When the (121) orthorhombic YB2C surface [Pbam, #55] is calculated with r2SCAN meta-GGA, the workfunction is 3.1 eV.